With r²SCAN, we obtain for the (010) surface of ScAu5 (C2/m) (8.1 Å film) a density of states within about 0.2 eV of the Fermi level of 0.455 states/eV per atom.